Q: What does r²SCANh give for Ag$_{16}$Al$_7$B$_8$Se$_{32}$Tl (P$\bar{4}$, no. 81)?
A: The formation energy is -0.43 eV per atom.

Task: estimate the r²SCAN result for the CuLaO$_3$(10$\bar{1}$4) surface (R$\bar{3}$c, no. 167).
Answer: γ$_{surf}$ 1.20 J m-2